Cu2BaGeSe4 (space group #23), (001) plane strained biaxially by -1.5%
functional: r²SCAN
longest Ge bond length in the first coordination shell: 2.372 Å
relative change in the (001) interplanar spacing: 1.404 %

SnMg2GeN4 (space group #31), -1.5% [100] uniaxial strain
functional: r²SCAN
longest Ge bond length in the first coordination shell: 1.874 Å
average lateral strain: 0.361 %

GeBiTe2Se (space group #5), (001) plane strained biaxially by +1%
functional: r2SCAN+D3(BJ)
longest Ge bond length in the first coordination shell: 2.598 Å
relative change in the (001) interplanar spacing: -0.857 %

monoclinic Cu2GeS3 (space group Cc), +1.5% biaxial strain in the (001) plane
functional: r²SCAN
longest Ge bond length in the first coordination shell: 2.351 Å
relative change in the (001) interplanar spacing: -0.976 %

MnP-type platinum monogermanide (space group #62), (100) plane strained biaxially by -1.5%
functional: r²SCAN
longest Ge bond length in the first coordination shell: 2.681 Å
relative change in the (100) interplanar spacing: 1.734 %

Ge3Se4O2 (space group P1), -2.4% biaxial strain in the (010) plane
functional: r²SCAN
longest Ge bond length in the first coordination shell: 1.788 Å
relative change in the (010) interplanar spacing: 1.939 %

Ge2Sn4SiC (space group Amm2), -0.8% uniaxial strain along [100]
functional: r²SCAN
longest Ge bond length in the first coordination shell: 2.073 Å
average lateral strain: 0.223 %

Pt2SrBaGe6 (space group #38)
functional: r²SCAN
longest Ge bond length in the first coordination shell: 2.740 Å

gallium germanium telluride (GaGeTe) (space group #12), +1.5% [100] uniaxial strain
functional: r2SCAN+rVV10
longest Ge bond length in the first coordination shell: 2.490 Å
average lateral strain: -0.317 %

Cs2GeP2 (space group Ibam)
functional: HSE06
longest Ge bond length in the first coordination shell: 2.362 Å

beta-NaFeO2-type zinc germanium nitride, (001) plane strained biaxially by +0.75%
functional: r²SCAN
longest Ge bond length in the first coordination shell: 1.873 Å
relative change in the (001) interplanar spacing: -0.365 %

orthorhombic copper germanide, (001) plane strained biaxially by +1.5%
functional: r²SCAN
longest Ge bond length in the first coordination shell: 2.661 Å
relative change in the (001) interplanar spacing: -1.662 %

GeSi5 (space group #44), -2.25% [010] uniaxial strain
functional: r²SCAN
longest Ge bond length in the first coordination shell: 2.389 Å
average lateral strain: 0.442 %

Sn3Ge5 (space group #8), (001) plane strained biaxially by +1%
functional: r²SCAN
longest Ge bond length in the first coordination shell: 2.726 Å
relative change in the (001) interplanar spacing: -0.642 %

Ge2STe (space group #8), (100) plane strained biaxially by +0.5%
functional: PBEsol
longest Ge bond length in the first coordination shell: 3.132 Å
relative change in the (100) interplanar spacing: -0.533 %

Ge3O4 (space group #14), -0.75% [001] uniaxial strain
functional: r2SCAN+rVV10
longest Ge bond length in the first coordination shell: 1.927 Å
average lateral strain: 0.326 %

Pb2SiGe3 (space group #8), at 4 GPa
functional: r²SCAN
longest Ge bond length in the first coordination shell: 2.683 Å
relative volume variation: -6.451 %

Ge2Si (space group #44)
functional: PBEsol
longest Ge bond length in the first coordination shell: 2.455 Å

CrB-type YGe, -2.4% [100] uniaxial strain
functional: r²SCAN
longest Ge bond length in the first coordination shell: 3.187 Å
average lateral strain: 0.782 %

Sn2Ge2Se3Te (space group #6), +4.5% [010] uniaxial strain
functional: r2SCAN+rVV10
longest Ge bond length in the first coordination shell: 2.773 Å
average lateral strain: -1.736 %

Ru5Ge (space group #10), +2% [010] uniaxial strain
functional: r²SCAN
longest Ge bond length in the first coordination shell: 2.756 Å
average lateral strain: -0.690 %

Cu2GeS2Se (space group #44), (001) plane strained biaxially by -1%
functional: r²SCAN
longest Ge bond length in the first coordination shell: 2.457 Å
relative change in the (001) interplanar spacing: 1.189 %

cobalt digermanide (CoGe2) (space group #64), (001) plane strained biaxially by -0.75%
functional: r²SCAN
longest Ge bond length in the first coordination shell: 2.998 Å
relative change in the (001) interplanar spacing: 0.485 %

VTaGe4 (space group C2/m), at 5 GPa
functional: r²SCAN
longest Ge bond length in the first coordination shell: 3.413 Å
relative volume variation: -3.022 %